Simulation summary

[r2SCAN+rVV10] WCl6 adsorbed on α-cristobalite SiO2(101) with 2.4 OSiMe3 and 2.4 OH per nm², coverage 0.61 per nm², intact (remark: one of several forms of this termination): q_ads (Bader, net) = -0.03 e, adsorption-induced vacuum level shift = 0.15 eV